First-principles data

compound & space group & functional & electronic density of states near the Fermi level (within about 0.2 eV) [states/eV per atom] \\
\hline
ordered Si$_{0.5}$Ge$_{0.3}$Sn$_{0.2}$ & R3m, No. 160 & rVV10 & 0.082 \\